Calculated properties

We ran r2SCAN with semicore states on an In atom (bonded to 5 O at 2.08 to 2.21 Å) (the 2nd highest in coupling of 3 such) in amorphous In2O3 (a-In2O3) (defect-free, quenched sample 1) (remark: such values missed their lab check, which had only other elements; a learned potential made the glass) and found that its quadrupole coupling constant C_Q of ¹¹⁵In is 171 MHz. When an In atom (with a share of the trapped electrons; neighbours O at 2.12, 2.22, 2.24, 2.27 and 2.61 Å; nearest metal In at 2.79 Å; 5.37 Å from the defect) at an O vacancy holding one H (charge -1; as H on metal; the missing O was bonded to 3 In and 1 Ga; nearest metals Ga at 1.6 Å, In at 2.3 Å, In at 2.6 Å, In at 3.0 Å and In at 3.6 Å) in non-crystalline In-Ga oxide of metal composition In:Ga = 3:1 is calculated with LAK on r2SCAN geometries (remark: such values missed their lab check, which had only other elements; a learned potential made the glass; it may ionize in a larger cell; metals trap two of the electrons, and in HSE06 such forms are almost never as stable as charge +1), the quadrupole coupling constant C_Q of ¹¹⁵In is -150 MHz and the η (EFG) is 0.63. When an In atom (with a share of the trapped electrons; neighbours O at 2.08, 2.15 and 2.33 Å; nearest metal Zn at 2.64 Å; 1.46 Å from the defect) at an O vacancy holding one H (charge -1; as H on metal; the missing O was bonded to 1 In, 1 Ga and 1 Zn; nearest metals In at 1.5 Å, Ga at 1.7 Å, Zn at 1.9 Å, Zn at 3.4 Å and Zn at 3.4 Å) in low-density amorphous structure of InGaZnO4 at 5.24 grams per cubic centimetre is calculated with LAK on r2SCAN geometries (remark: such values missed their lab check, which had only other elements; a learned potential made the glass; metals trap two of the electrons, and in HSE06 such forms are almost never as stable as charge +1; the sign means little, as η is near 1), the quadrupole coupling constant C_Q of ¹¹⁵In is -378 MHz and the η (EFG) is 0.96. We ran r2SCAN meta-GGA on an In atom (bonded to 5 O; 3.09 Å from the defect) at interstitial H (charge -1; as H on metal; nearest metals In at 1.7 Å, In at 2.1 Å, In at 3.1 Å, Ga at 3.2 Å and Ga at 3.4 Å) in amorphous In-Ga-Zn-O (In:Ga:Zn = 4:1:1) (remark: such values missed their lab check, which had only other elements; a learned potential made the glass; usually not the lowest form at this charge) and found that its quadrupole coupling constant C_Q of ¹¹⁵In is 225 MHz and its η (EFG) is 0.63. When an In atom (bonded to 6 O; 2.69 Å from the defect) at an O vacancy holding one H (charge +1; as H on metal; the missing O was bonded to 4 In; nearest metals In at 2.2 Å, In at 2.3 Å, In at 2.5 Å, In at 2.7 Å and Zn at 2.9 Å) in non-crystalline In-Zn oxide of metal composition In:Zn = 5:1 is calculated with HSE06 on r2SCAN geometries (remark: such values missed their lab check, which had only other elements; a learned potential made the glass; the sign means little, as η is near 1), the quadrupole coupling constant C_Q of ¹¹⁵In is 129 MHz. When an In atom (bonded to 6 O at 2.15 to 2.28 Å) in non-crystalline In-Zn oxide of metal composition In:Zn = 1:1 (defect-free, quenched sample 1) is calculated with r2SCAN meta-GGA (remark: such values missed their lab check, which had only other elements; a learned potential made the glass), the quadrupole coupling constant C_Q of ¹¹⁵In is 93 MHz and the η (EFG) is 0.87. When an In atom (bonded to 6 O; 3.77 Å from the defect) at an O vacancy (charge +2; the missing O was bonded to 2 In and 2 Zn; nearest metals In at 2.2 Å, In at 2.3 Å, Zn at 2.4 Å, Zn at 2.8 Å and Zn at 3.0 Å) in amorphous In-Ga-Zn-O (In:Ga:Zn = 3:1:1) is calculated with r2SCAN meta-GGA (remark: such values missed their lab check, which had only other elements; a learned potential made the glass), the quadrupole coupling constant C_Q of ¹¹⁵In is -244 MHz and the η (EFG) is 0.30. When an In atom (bonded to 6 O; 2.57 Å from the defect) at interstitial H (charge -1; as a hydroxyl; nearest metals Zn at 2.2 Å, In at 2.6 Å, Zn at 2.9 Å, In at 3.1 Å and In at 3.1 Å) in non-crystalline In-Zn oxide of metal composition In:Zn = 2:1 is calculated with HSE06 on r2SCAN geometries (remark: such values missed their lab check, which had only other elements; a learned potential made the glass; the structure isn't a minimum in HSE06; it may ionize in a larger cell; metals trap two of the electrons, and in HSE06 such forms are almost never as stable as charge +1; includes a lasting rearrangement of the glass; the sign means little, as η is near 1), the quadrupole coupling constant C_Q of ¹¹⁵In is -161 MHz.